Q: What does HSE06 on r2SCAN geometries give for an O atom (neighbours Ga at 1.84 Å (which has 3 O), In at 2.06 Å (5 O), In at 2.11 Å (6 O); 2.64 Å from the defect) at an O vacancy (charge +1; the missing O was bonded to 1 In, 2 Ga and 1 Zn; nearest metals Ga at 1.8 Å, Zn at 2.1 Å, In at 2.3 Å, Ga at 2.3 Å and Ga at 3.4 Å) in InGaZnO4 with an amorphous structure (remark: a learned potential made the glass; it may ionize in a larger cell; this form is never the stable one in HSE06)?
A: The s-projected atomic spin population (PAW sphere) is 0.006 electrons and the α minus β p-electron population in the atom's PAW sphere is 0.043 electrons.

Q: What does HSE06 on r2SCAN geometries give for an O atom (neighbours Ga at 1.79 Å (which has 4 O), Ga at 1.83 Å (3 O), Zn at 2.46 Å (5 O); 3.4 Å from the defect) at an O vacancy (charge +1; the missing O was bonded to 2 Ga and 1 Zn; nearest metals Ga at 1.8 Å, Ga at 1.9 Å, Zn at 2.7 Å, Ga at 3.5 Å and Zn at 3.6 Å) in a-InGaZnO (In:Ga:Zn = 1:3:2) (remark: a learned potential made the glass; this form is never the stable one in HSE06)?
A: The s-projected atomic spin population (PAW sphere) is 0.003 electrons and the α minus β p-electron population in the atom's PAW sphere is 0.059 electrons.